Computed values

crystal  symmetry  case  method  remark  result
SrCaIr2Si2  #99  neutral vacancy on the Sr sublattice, 24-atom simulation cell  HSE06 hybrid DFT  -  density of states within about 0.4 eV of the Fermi level 0.407 states/eV per atom
Zr4InSiC2  P-6m2  neutral Si-on-In antisite, 32-atom cell  HSE06 hybrid DFT  -  density of states within about 0.4 eV of the Fermi level 0.290 states/eV per atom
NbSnPb  #9  -  SG4  -  density of states within about 0.4 eV of the Fermi level 0.539 states/eV per atom; energy of mixing from NbSn2 and NbPb2 in the Fddd structure 8.277 meV/atom
Mg3In  #194  neutral antisite In on the Mg sublattice, 24-atom simulation cell  HSE06 hybrid DFT  -  density of states within about 0.4 eV of the Fermi level 0.373 states/eV per atom
MgSc2CSb  P2/m  Si substituting for C, 1 in 6  r2SCAN meta-GGA  -  density of states within about 0.4 eV of the Fermi level 0.480 states/eV per atom
Hf2ZrSeTe5  P3m1  -  M06-SX  -  density of states within about 0.4 eV of the Fermi level 0.123 states/eV per atom
Ti5Al2CN2  #166  Zr substituting for Ti (next to 6 N), substitution level 1/20  r²SCAN+rVV10+SOC  -  density of states within about 0.4 eV of the Fermi level 0.427 states/eV per atom
VCr4Al  #216  Mn substituting for Cr, substitution level 1/16  vdW-DF-cx  -  density of states within about 0.4 eV of the Fermi level 0.641 states/eV per atom
La4Cu8Ge2SbP5  #42  -  r²SCAN+SOC  -  density of states within about 0.4 eV of the Fermi level 0.177 states/eV per atom
MnCoPdNi  #131  neutral vacancy on the Mn sublattice, 32-atom simulation cell  r2SCAN meta-GGA  -  density of states within about 0.4 eV of the Fermi level 0.653 states/eV per atom; spin polarisation near the Fermi level -51.20 %; net spin moment of the cell 48.96 μB; largest spin moment on one atom 3.776 μB
YPt2Al3  #164  -  DFT (PBEsol)  doubtful  density of states within about 0.4 eV of the Fermi level 0.381 states/eV per atom
Au14CuGe  #38  neutral vacancy on the Au sublattice (site 4 of 7), 32-atom simulation cell  r2SCAN meta-GGA  -  density of states within about 0.4 eV of the Fermi level 0.314 states/eV per atom
BaInAs  Pnma  P substituting for As, 25% P  HISS  -  density of states within about 0.4 eV of the Fermi level 0.127 states/eV per atom
Ti3CoNi2  #71  -  vdW-DF2  -  density of states within about 0.4 eV of the Fermi level 1.038 states/eV per atom
anti-NiAs-type niobium nitride  -  Ge substituting for Nb, substitution level 1/18  r²SCAN+SOC  -  density of states within about 0.4 eV of the Fermi level 0.244 states/eV per atom
Al2C  #164  Cd substituting for Al, substitution level 1/18  HSE06 hybrid DFT  -  density of states within about 0.4 eV of the Fermi level 0.142 states/eV per atom